Calculated properties

According to r²SCAN+rVV10, C₁₄H₁₇BrN₂ (space group P2₁) has a mean Bader effective charge QB of C of 0.01 e, a mean Bader effective charge QB of H of 0.17 e, a mean Bader effective charge QB of N of -1.13 e and a mean Bader effective charge QB of Br of -0.73 e.